## YTaAs (space group I4/mmm)
PET-OMat-S (machine-learned potential) results
highest zone-center phonon frequency of the computed cell: 214.8 cm-1

## Ga3AlP3Sb (space group R3m)
DFT-HSE06 results
highest zone-center phonon frequency of the computed cell: 408.4 cm-1

## AcInTe2 (space group P21/m)
DFT-r2SCAN results
highest zone-center phonon frequency of the computed cell: 150.9 cm-1

## ZrTi3Ta4Si4 (space group I4mm)
PET-OMat-S (machine-learned potential) results
highest zone-center phonon frequency of the computed cell: 390.0 cm-1
ΔE_mix vs. P4/nmm ZrTaSi and P4/nmm TiTaSi: 11.53 meV/atom

## Al2S3 (space group I41md)
DFT-HSE06 results
highest zone-center phonon frequency of the computed cell: 544.5 cm-1

## NiAlIn (space group F-43m)
DFT-r2SCAN results
highest zone-center phonon frequency of the computed cell: 254.3 cm-1
ΔE_mix vs. Fm-3m NiIn2 and Fm-3m NiAl2: 68.73 meV/atom

## ZnInGaSnN4 (space group Pm)
DFT-r2SCAN results
highest zone-center phonon frequency of the computed cell: 672.1 cm-1
ΔE_mix vs. Pmm2 ZnGa2SnN4 and Pmm2 ZnIn2SnN4: 6.331 meV/atom

## CuAgO (space group Cmcm)
DFT-PBEsol results
highest zone-center phonon frequency of the computed cell: 624.5 cm-1

## Al4TeSeS2Br4 (space group P1)
HSE06+D3 results
highest zone-center phonon frequency of the computed cell: 500.7 cm-1
ΔE_mix vs. P-1 Al2SeSBr2 and P-1 Al2TeSBr2: 3.790 meV/atom

## Rb2YScS4 (space group P2/m)
DFT-HSE06 results
highest zone-center phonon frequency of the computed cell: 301.7 cm-1

## Mg3ZnSi2O8 (space group Cm)
DFT-r2SCAN results
highest zone-center phonon frequency of the computed cell: 879.7 cm-1

## Mg4CoNiO6 (space group C2/m)
DFT-r2SCAN results
highest zone-center phonon frequency of the computed cell: 638.4 cm-1
largest local magnetic moment (spin contribution): 2.628 Bohr magnetons
ΔE_mix vs. P-3m1 Mg2NiO3 and P-3m1 Mg2CoO3: 2.898 meV/atom

## ZnAt2 (space group C2/c)
PET-MAD-S 1.6+D3(BJ) (machine-learned potential) results
highest zone-center phonon frequency of the computed cell: 179.3 cm-1

## K3BAs2 (space group C2/c)
DFT-PBEsol results
highest zone-center phonon frequency of the computed cell: 973.1 cm-1

## Sn4SeS3 (space group Cm)
DFT-PBEsol results
highest zone-center phonon frequency of the computed cell: 280.8 cm-1
ΔE_mix vs. I4/m SnS and I4/m SnSe: 3.219 meV/atom

## CsTlTaSI5 (space group Imm2)
DFT-HSE06 results
highest zone-center phonon frequency of the computed cell: 500.0 cm-1

## CsLiSnBr6 (space group P312)
DFT-r2SCAN results
highest zone-center phonon frequency of the computed cell: 255.3 cm-1

## BaPbTi3O8 (space group Cm)
SevenNet-l3i5 (machine-learned potential) results
highest zone-center phonon frequency of the computed cell: 651.1 cm-1

## H3SI (space group R3m)
rev-vdW-DF2 results
highest zone-center phonon frequency of the computed cell: 2135 cm-1

## MgZn2SeTe2 (space group I-4m2)
DFT-PBEsol results
highest zone-center phonon frequency of the computed cell: 297.9 cm-1

## In2GaAlSb4 (space group I-4)
DFT-HSE06 results
highest zone-center phonon frequency of the computed cell: 311.9 cm-1

## Au (space group Cmcm)
PET-MAD-S 1.6 (machine-learned potential) results
highest zone-center phonon frequency of the computed cell: 130.5 cm-1

## wurtzite-stannite Cu2CdGeS4 (space group Pmn21)
DFT-r2SCAN results
highest zone-center phonon frequency of the computed cell: 387.7 cm-1

## SnPb3S2Se2 (space group Cm)
MACE-MPA-0 (machine-learned potential) results
highest zone-center phonon frequency of the computed cell: 191.0 cm-1
ΔE_mix vs. C2/m Pb2SSe and C2/m Sn2SSe: 2.265 meV/atom